DFT results

## RhFeNi2O6 (R3), neutral Fe-on-Rh antisite, 40-atom cell, from the pure elements
DFT-HSE06 results
remark: doubtful: it includes the strain energy of another functional's geometry
defect formation energy: -1.48 eV

## Sc8As3Te4S (R-3m), neutral As vacancy, 32-atom cell, from the pure elements
PET-MAD-S 1.6 (machine-learned potential) results
defect formation energy: 4.11 eV

## ordered Mg0.5Zn0.5O (Pmc2_1, #26), neutral missing O atom (site 1 of 2), 32-atom cell, μi = μi(pure element)
DFT (LDA) results
remark: doubtful: it includes the strain energy of another functional's geometry
defect formation energy: 5.39 eV

## AgPtSc (P4/nmm, #129), neutral Sc-on-Ag antisite defect, 24-atom cell, μi = μi(pure element)
DFT-HSE06 results
remark: doubtful: it includes the strain energy of another functional's geometry
defect formation energy: 0.44 eV

## GaIr4Y4 (C2/m, #12), neutral Ga-on-Ir antisite defect (10-fold site), 27-atom cell, μi = μi(pure element)
DFT-r2SCAN results
defect formation energy: 0.81 eV

## Al2Au4ScMg (R-3m, #166), neutral missing Au atom (next to 4 Al, 6 Au, 1 Mg and 3 Sc), 32-atom cell, μi = μi(pure element)
WC results
remark: doubtful: it includes the strain energy of another functional's geometry
defect formation energy: 1.27 eV

## La3Y2ScTe6 (C2/m), neutral Te vacancy (next to 3 La, 2 Sc and 1 Y), 36-atom cell, from the pure elements
DFT-PBEsol results
defect formation energy: 3.76 eV

## W2Mo3S5Se5 (Cm), neutral Se-on-Mo antisite (next to 1 S and 5 Se), 30-atom cell, from the pure elements
r2SCAN+D3(BJ) results
defect formation energy: 5.75 eV

## Sn2GeSi11 (Cm, #8), neutral missing Si atom (site 7 of 11), 42-atom cell, μi = μi(pure element)
DFT-PBEsol results
defect formation energy: 2.92 eV

## WNbS3Te (Pm, #6), neutral Nb-on-W antisite defect, 36-atom cell, μi = μi(pure element)
r2SCAN+D3(BJ) results
defect formation energy: -1.02 eV

## VHf6Sb2 (P31m, #157), neutral vanadium-on-Sb antisite defect, 27-atom cell, μi = μi(pure element)
DFT-HSE06 results
remark: doubtful: it includes the strain energy of another functional's geometry
defect formation energy: 3.04 eV

## ordered CaSn0.5Ge0.5Se2 (P2/m, #10), neutral Li interstitial, 32-atom cell, μi = μi(pure element)
DFT-HSE06 results
remark: doubtful: it includes the strain energy of another functional's geometry
defect formation energy: 0.13 eV

## In4Co2La3 (P3, #143), neutral La-on-Co antisite defect (6-fold site), 27-atom cell, μi = μi(pure element)
DFT-PBEsol results
defect formation energy: 0.78 eV

## SnCdO2 (Pmm2, #25), neutral Cd-on-Sn antisite defect (site 1 of 2), 24-atom cell, μi = μi(pure element)
HSE06+D3(BJ) results
remark: doubtful: it includes the strain energy of another functional's geometry
defect formation energy: 1.49 eV

## Ag2BaSiSTe3 (P1, #1), neutral S-on-Te antisite defect (site 2 of 3), 32-atom cell, μi = μi(pure element)
DFT-HSE06 results
remark: doubtful: it includes the strain energy of another functional's geometry
defect formation energy: -0.63 eV

## Y3InN2 (P63/mmc), neutral Y-on-In antisite, 36-atom cell, from the pure elements
DFT-r2SCAN results
defect formation energy: 1.86 eV